According to r2SCAN molecular dynamics, a recoiling P atom in GaP (F-43m) (bonded to 4 Ga, 144-atom cell at 0 K, kicked about 3° off [111], 68° from pointing at a bonded neighbour, on a line that passes 2.0 Å from the Ga atom 4.0 Å ahead, one trajectory after a recoil of 14.3 eV) has a number of Ga lattice sites left unoccupied of 0.00, a number of P lattice sites left unoccupied of 1, a final count of defect atoms (interstitials + shifted atoms + antisites) of 2, a number of same-species replacements of 0.00 and a final displacement of the primary knock-on atom of 6.7 Å.